## BP (F-43m) with Mg on 1.56% of the B sites (6.7×10²⁰ cm⁻³), periodic array of neutral dopants, at the undoped r2SCAN lattice, site symmetry -43m
r2SCAN results
remark: not checked against measurements
⟨d_NN⟩ around Mg: 2.270 Å
deviation of the magnesium position from the ideal site: 0.00 Å
mean bond distance between the atom to be replaced and its first neighbours in the perfect host crystal: 1.964 Å